Simulation summary

At the DFT (r2SCAN) level, intermetallic CoIrAl2 in #225 shows a bulk modulus B_0 of 203 GPa. According to DFT (r2SCAN), Cd(OH)Cl (cadmium chloride hydroxide) in #164 has a bulk modulus B_0 of 23 GPa. At the DFT (r2SCAN) level, O1 S1 Si1 in #5 shows a bulk modulus B_0 of 13 GPa. According to DFT (r2SCAN), GaO (gallium monoxide) in #41 has a bulk modulus B_0 of 101 GPa. According to DFT (r2SCAN), intermetallic HfFe in #227 has a bulk modulus B_0 of 133 GPa. According to DFT (r2SCAN), rhombohedral sodium niobium oxide in #161 has a bulk modulus B_0 of 119 GPa. Experiment gives NaNbO3 (Pbcm) a bulk modulus of 157.5 GPa (298 K). At the r2SCAN+rVV10 level, Ag2Al2Te3Se in C2 shows a bulk modulus B_0 of 52 GPa. At the r2SCAN+rVV10 level, Cs2 Ge2 O3 in #199 shows a bulk modulus B_0 of 34 GPa. According to r2SCAN+rVV10, orthorhombic MgB12C2 has a bulk modulus B_0 of 237 GPa. At the r2SCAN+rVV10 level, RhTe in P21/c shows a bulk modulus B_0 of 118 GPa. At the DFT (PBEsol) level, Pd6In2B in P63mc shows a bulk modulus B_0 of 172 GPa. According to DFT (r2SCAN), the silver magnesium scandium sulfide AgMg6ScS8 in #225 has a bulk modulus B_0 of 80 GPa. At the DFT (r2SCAN) level, ordered In7Hf3.5Zr6.5N15 in #6 shows a bulk modulus B_0 of 123 GPa. At the DFT (r2SCAN) level, Ba8 Bi1 Ca7 Gd1 Mo7 O48 Sr8 in #1 shows a bulk modulus B_0 of 121 GPa. According to DFT (r2SCAN), the platinum aluminum silicide PtAlSi in #216 has a bulk modulus B_0 of 165 GPa. At the DFT (r2SCAN) level, Pt5Cu2Si in Pbam shows a bulk modulus B_0 of 231 GPa. At the DFT (r2SCAN) level, the rubidium potassium copper oxide Rb4KCuO3 in #71 shows a bulk modulus B_0 of 27 GPa. At the DFT (r2SCAN) level, ordered Ge0.25Si0.75O2 in #154 shows a bulk modulus B_0 of 42 GPa. At the DFT (r2SCAN) level, intermetallic Y4Rh3Pt9 in #166 shows a bulk modulus B_0 of 189 GPa. At the r2SCAN+rVV10 level, the scandium tantalum nitride Sc4TaN5 in #71 shows a bulk modulus B_0 of 246 GPa. At the DFT (r2SCAN) level, F1 O4 Y3 in #12 shows a bulk modulus B_0 of 136 GPa. According to DFT (r2SCAN), Sr3Al2O5Te in P4/mmm has a bulk modulus B_0 of 104 GPa. According to r2SCAN+U, Mg6V2O9 in P-31m has a bulk modulus B_0 of 164 GPa. According to r2SCAN+rVV10, the lanthanum copper telluride LaCuTe2 in #62 has a bulk modulus B_0 of 52 GPa.